Calculated properties

Sc$_3$Co$_6$Ga$_5$ (Pmmn) | DFT (PBE) | cell parameter a: 4.032 Å | cell length b: 10.99 Å | unit-cell parameter c: 9.059 Å
Ni2AuSn (Cmcm), -1.2% uniaxial strain along [100] | DFT (PBEsol) | cell parameter a: 5.993 Å | cell length b: 8.835 Å | unit-cell parameter c: 4.301 Å | theoretical density: 12.63 g/cc | mean NN distance: 2.591 Å | d$_{min}$(Sn–first shell): 2.586 Å
Ga$_3$AsSb$_2$ (P3m1) | DFT (PBEsol) | cell parameter a: 4.223 Å | unit-cell parameter c: 10.34 Å | theoretical density: 5.489 g/cc | mean NN distance: 2.547 Å | d$_{min}$(Sb–first shell): 2.610 Å | first-shell Sb bond distance (max.): 2.653 Å
GeSi3C3Sn (P3m1), at 1 GPa | rev-vdW-DF2 | cell parameter a: 3.209 Å | unit-cell parameter c: 25.30 Å | theoretical density: 4.585 g/cc | mean NN distance: 1.998 Å | d$_{min}$(Sn–first shell): 2.049 Å | first-shell Sn bond distance (max.): 2.264 Å
Al2PAs (P3m1), -2.4% uniaxial strain along [0001] | DFT (PBEsol) | cell parameter a: 3.954 Å | unit-cell parameter c: 6.307 Å | theoretical density: 3.108 g/cc | mean NN distance: 2.379 Å | d$_{min}$(As–first shell): 2.426 Å | first-shell As bond distance (max.): 2.436 Å
rhombohedral elemental bismuth (R$\bar{3}$m) | DFT (PBE) | cell parameter a: 4.583 Å | unit-cell parameter c: 12.16 Å | theoretical density: 9.411 g/cc | mean NN distance: 3.107 Å | shortest interatomic distance involving Bi: 3.107 Å [experimental value: a = 4.546, c = 11.862 Å (hexagonal axes, 298 K, asymmetric X-ray film method), density = 9747 kg/m³, or 9.747 g/cm³ (293 K)]
In$_2$AlGaO$_6$ (Cm), +1.5% biaxial strain in the (100) plane | DFT (PBEsol) | cell parameter a: 11.94 Å | cell length b: 3.216 Å | unit-cell parameter c: 6.067 Å | theoretical density: 6.077 g/cc | mean NN distance: 1.928 Å | d$_{min}$(Ga–first shell): 1.850 Å
Ta2O5 (Cmmm), +1% biaxial strain in the (100) plane | DFT (r2SCAN) | cell parameter a: 3.818 Å | cell length b: 13.19 Å | unit-cell parameter c: 3.903 Å | theoretical density: 7.467 g/cc | mean NN distance: 1.943 Å | d$_{min}$(O–first shell): 1.909 Å [experimental value: unstrained Ta2O5 (phase not stated): density = 8.2 g/cm³ (given as specific gravity)]
GeSb$_2$SeTe$_3$ (Imm2) | DFT (LDA) | cell parameter a: 5.836 Å | cell length b: 5.934 Å | unit-cell parameter c: 11.71 Å | theoretical density: 6.370 g/cc | mean NN distance: 2.759 Å
Rb$_3$Ge$_3$Br$_2$ClI$_6$ (Cm), +1.5% biaxial strain in the (001) plane | DFT (PBEsol) | cell parameter a: 13.65 Å | cell length b: 8.378 Å | unit-cell parameter c: 9.789 Å | theoretical density: 4.252 g/cc | mean NN distance: 2.898 Å | d$_{min}$(Br–first shell): 2.514 Å
bismuth iron oxide (R3c) | DFT (PBEsol) (remark: not the ground state) | cell parameter a: 5.461 Å | unit-cell parameter c: 13.38 Å | theoretical density: 9.021 g/cc | mean NN distance: 2.030 Å [experimental value: a = 5.574, c = 13.858 Å (rhombohedral perovskite, powder, calcined at 860 C, multiphase sample, XRD Rietveld), density = 8.37 g/cm³]
Ca$_3$SiSe (P3m1) | DFT (r2SCAN) | cell parameter a: 4.695 Å | unit-cell parameter c: 7.512 Å | theoretical density: 2.631 g/cc | mean NN distance: 2.962 Å
MnPt$_3$O$_8$ (C2/m), -0.75% biaxial strain in the (001) plane | DFT (PBE) | cell parameter a: 8.882 Å | cell length b: 6.181 Å | unit-cell parameter c: 4.645 Å | theoretical density: 10.01 g/cc | mean NN distance: 1.958 Å | d$_{min}$(Pt–first shell): 2.007 Å
Hf$_2$CN (Pmmn), -1.6% biaxial strain in the (100) plane | DFT (PBE) | cell parameter a: 3.288 Å | cell length b: 4.521 Å | unit-cell parameter c: 6.424 Å | theoretical density: 13.32 g/cc | mean NN distance: 2.260 Å | d$_{min}$(N–first shell): 2.261 Å
SnGe6Pb (P3m1), +0.75% biaxial strain in the (0001) plane | DFT (LDA) | cell parameter a: 4.174 Å | unit-cell parameter c: 13.68 Å | theoretical density: 6.128 g/cc | mean NN distance: 2.514 Å | d$_{min}$(Sn–first shell): 2.584 Å | first-shell Sn bond distance (max.): 2.644 Å
ZrSnS2Se2 (C2), +1.5% uniaxial strain along [010] | DFT (PBE) | cell parameter a: 8.597 Å | cell length b: 10.70 Å | unit-cell parameter c: 6.035 Å | theoretical density: 3.611 g/cc | mean NN distance: 2.467 Å | d$_{min}$(Se–first shell): 2.554 Å
Mo2SSe3 (P-3m1), -1.6% biaxial strain in the (0001) plane | PBE+D3(BJ) | cell parameter a: 3.192 Å | unit-cell parameter c: 25.31 Å | theoretical density: 6.852 g/cc | mean NN distance: 2.476 Å | d$_{min}$(Mo–first shell): 2.400 Å | first-shell Mo bond distance (max.): 2.520 Å
Hf$_2$Zr$_2$NbN$_5$ (I4/mmm) | DFT (PBE) | cell parameter a: 3.202 Å | unit-cell parameter c: 22.79 Å | theoretical density: 9.982 g/cc | mean NN distance: 2.245 Å | d$_{min}$(N–first shell): 2.196 Å | first-shell N bond distance (max.): 2.341 Å
HfO2 (Pca21), +1% uniaxial strain along [100] | DFT (PBE) | cell parameter a: 5.320 Å | cell length b: 5.034 Å | unit-cell parameter c: 5.072 Å | theoretical density: 10.29 g/cc | mean NN distance: 2.065 Å | d$_{min}$(Hf–first shell): 2.038 Å [experimental value: unstrained HfO2 (tetragonal, P42/nmc): density = 10 g/cm³ (high-temperature form)]
Pd$_8$Pb$_3$Si (P$\bar{6}$m2), at 12 GPa | DFT (r2SCAN) | cell parameter a: 4.448 Å | unit-cell parameter c: 11.22 Å | theoretical density: 12.96 g/cc | mean NN distance: 2.581 Å | d$_{min}$(Pb–first shell): 2.568 Å | first-shell Pb bond distance (max.): 3.003 Å
TiSTe (R3m), at 2 GPa | PBE+D3(BJ) | cell parameter a: 3.442 Å | unit-cell parameter c: 18.26 Å | theoretical density: 5.516 g/cc | mean NN distance: 2.520 Å | mean Ti-site bond distance (CN = 3): 2.388 Å
CaCu5-type LaCo5 (P6/mmm), at 12 GPa | DFT (PBEsol) | cell parameter a: 4.785 Å | unit-cell parameter c: 3.880 Å | theoretical density: 9.359 g/cc | mean NN distance: 2.445 Å | d$_{min}$(Co–first shell): 2.382 Å | first-shell Co bond distance (max.): 2.392 Å [experimental value: LaCo5 (CaCu5 type, P6/mmm) at ambient pressure: density = 7.983 g/cm³ (X-ray density); LaCo5 (P6/mmm) at ambient pressure: a = 5.105, c = 3.966 Å]
27R-carborundum (R3m), -0.8% uniaxial strain along [11-20] | DFT (PBEsol) | cell parameter a: 3.076 Å | unit-cell parameter c: 68.03 Å | theoretical density: 3.241 g/cc | mean NN distance: 1.878 Å | d$_{min}$(C–first shell): 1.877 Å | first-shell C bond distance (max.): 1.893 Å [experimental value: unstrained SiC (27R, R3m): a = 3.08, c = 68 Å, density = 3.21 g/cm³]
In$_3$GaPAs$_3$ (Pmm2), -1.5% uniaxial strain along [100] | DFT (PBEsol) | cell parameter a: 4.127 Å | cell length b: 4.197 Å | unit-cell parameter c: 11.98 Å | theoretical density: 5.362 g/cc | mean NN distance: 2.538 Å | d$_{min}$(Ga–first shell): 2.476 Å